DFT results

Compound & Symmetry & Case & Method & Remark & ΔE$_{sub}$ [eV] \\
\hline
monoclinic ZrTi$_{2}$SnS$_{8}$ & #10 & Ga incorporated on the Sn sublattice, 1 in 4 & r²SCAN+D3(BJ)+SOC & doubtful: it includes the strain energy of another functional's geometry & 0.30 \\
rock-salt magnesium selenide & #225 & Ca incorporated on the Mg sublattice, 1 in 27 & DFT (r2SCAN) & - & -1.48 \\
Pb5S2SeTe2 & C2 & Br substituting for S (site 1 of 2), 1 in 6 & DFT (PBEsol) & - & -0.18 \\
zinc-blende ZnS & F-43m & Pd substituting for Zn, 1 in 16 & DFT (PBEsol) & - & 2.70 \\
L12 TiPd3 & Pm-3m & Li substituting for Pd, 1 in 24 & DFT (LDA) & doubtful: it includes the strain energy of another functional's geometry & 1.04 \\
hexagonal Fe$_{5}$Ge$_{3}$ & #193 & Ni incorporated on the Fe sublattice (8-fold site), 1 in 20 & r²SCAN+rVV10 & doubtful: it includes the strain energy of another functional's geometry & -0.24 \\
tetragonal MgLa$_{2}$CoC & #123 & Si incorporated on the C sublattice, 1 in 6 & r²SCAN+rVV10 & - & 0.37 \\
orthorhombic Ir$_{2}$AuZn$_{4}$ & #65 & Al incorporated on the Zn sublattice (11-fold site), 1 in 16 & r²SCAN+SOC & doubtful: it includes the strain energy of another functional's geometry & -1.01 \\